Computed values

| formula | symmetry | system | method | remark | O 1s core-level shift (CLS) referenced to the ideal bulk crystal [eV] |
|---|---|---|---|---|---|
| α-quartz SiO2 | P3221 | interstitial N, charge -1, atom: O with 1 N at 1.46 Å and 1 Si at 1.83 Å, part of the defect | PBEsol ΔSCF on r2SCAN geometries | such values missed their lab check | -2.03 |